{"compound": "pristine Ir(111)", "system": "surface Ir atom (bonded to 9 Ir, and to C and Mg of the adsorbate; 0.1 Å above the adsorbate-free surface's top heavy atom) beside intact adsorbed MgCp2, coverage = 0.98/nm2", "method": "r²SCAN on r²SCAN+rVV10 geometries", "remark": "partly dissociated, with a bond stretched by over 18%", "Bader atomic charge q(Ir) in the electronic ground state [e]": 0.01, "final-state partial charge on Ir from Bader analysis, including the charge of the core hole [e]": -0.15}